Calculated properties

With r2SCAN, we obtain for the Ta-B pair (Ta on Cu's site and interstitial B) in Cu (Fm-3m) (108-site supercell, 2.16 Å apart, sharing 4 host neighbours, B beside 5 Cu) a closest B-Cu contact of 1.89 Å.